First-principles data

PBEsol predicts that RuAl3 [P42/mnm] (on the lattice of RuIn3) has a theoretical direct band gap of 0.744 eV.